CaZnBi<sub>2</sub> (space group I4/mmm, #139), (114) face by DFT (r2SCAN) → γ<sub>surf</sub> 0.52 J m⁻²
CsCl-type MnRh by DFT (r2SCAN) (remark: the magnetic order is undecided) → highest magnetic moment on any atom 3.89 μB, spontaneous magnetization 0.00 T, absolute spin polarisation at the Fermi level 0.00 %, min(E<sub>non</sub>-FM) − E<sub>FM</sub> -1 meV per magnetic atom [measured: MnRh (tetragonal CuAu (L1_0) type, P4/mmm): ordered moment = 2.3 μB (for Mn, 77 K, neutron diffraction)]